First-principles data

compound & system & functional & remark & mean Z* of Nb [e] & mean Z* of Hf [e] & mean Z* of Zr [e] & mean Z* of Ba [e] & mean Z* of O [e] \\
\hline
t-phase Hf$_{0.5}$Zr$_{0.5}$O$_{2}$ (space group P42/nmc) with 6.25 cation% Ba and 12.5 cation% Nb & stress-free, one quasi-random Hf13Zr13Nb4Ba2O64 cell & r2SCAN+rVV10 & the tetragonal cell is distorted, and is tetragonal only on average; the cell is held, and may deform if free & 6.10 & 5.32 & 5.38 & 2.92 & -2.65 \\